## Ti3Rh4Sn (Pmma)
r2SCAN results
heat of formation: -0.8 eV atom⁻¹

## Pd6SbTe2 (I4mm, No. 107)
r2SCAN results
heat of formation: -0.4 eV atom⁻¹

## YCu2In (P63/mmc)
r2SCAN results
heat of formation: -0.4 eV atom⁻¹

## Ni6GaSi (P4/mmm, No. 123)
r2SCAN results
heat of formation: -0.4 eV atom⁻¹

## YAlGe (Cmcm, No. 63)
r2SCAN results
heat of formation: -0.7 eV atom⁻¹

## Li4AlCr3O8 (P2/m, No. 10)
r²SCAN+U results
heat of formation: -2.6 eV atom⁻¹

## iron monoboride (FeB) (I41/amd, No. 141)
r2SCAN results
heat of formation: -0.3 eV atom⁻¹
observed: FeB (Pnma): formation enthalpy -71.13 kJ/mol (298 K)

## YSc3Zr2N6 (C2/m, No. 12)
r2SCAN results
heat of formation: -2.1 eV atom⁻¹

## K2CoO3 (Cmcm, No. 63)
r²SCAN+U results
heat of formation: -1.4 eV atom⁻¹

## Rb2NaCu2Cl6 (C2/m, No. 12)
r²SCAN+U+rVV10 results
heat of formation: -1.5 eV atom⁻¹

## Y2NiSb2 (P63/mmc)
r2SCAN results
heat of formation: -1.1 eV atom⁻¹

## Hf3VMn8 (P3m1, No. 156)
r2SCAN results
heat of formation: -0.1 eV atom⁻¹

## Ti2Nb5 (I4/mmm, No. 139)
r2SCAN results
heat of formation: 0.0 eV atom⁻¹

## NaMnPuCl6 (P-31c, No. 163)
r²SCAN+U+rVV10 results
heat of formation: -2.1 eV atom⁻¹

## CaCoIn4 (Cmcm)
r2SCAN results
heat of formation: -0.2 eV atom⁻¹

## RhIrZn2 (Fm-3m)
r2SCAN results
heat of formation: -0.3 eV atom⁻¹